When FeMnRb2C6N6 in Fm-3m is calculated with DFT (PBEsol), the volume is 15.1 Å³/atom.